Calculations on the calcium platinum germanide Ca2PtGe3 [P6/mmm, No. 191] with PBEsol+SOC yield a superconducting T_c for a Coulomb pseudopotential of 0.10 of 0.00 K and a superconducting T_c for a Coulomb pseudopotential of 0.16 of 0.00 K.

Calculations on the strontium nickel platinum oxide Sr3NiPtO6 [R-3c, No. 167] (T/K = 300) with r²SCAN+U yield a phonon frequency below which 50% of the heat is carried of 56 cm-1 and a phonon frequency below which 90% of the heat is carried of 171 cm-1.